Calculated properties

Compound  Space group  Theory  Nearest-neighbour bond length d(Si–As) [Å]  Nearest-neighbour bond length d(Ag–As) [Å]  Nearest-neighbour bond length d(K–As) [Å]
AgKSiAs2  No. 67  r2SCAN+rVV10  2.37  2.49  3.46